{"formula": "ZnMnF4", "sg": "No. 15", "xc": "r2SCAN+U", "K_0 [GPa]": 68}
{"formula": "CaZnCoF6", "sg": "No. 163", "xc": "r2SCAN+U", "K_0 [GPa]": 84}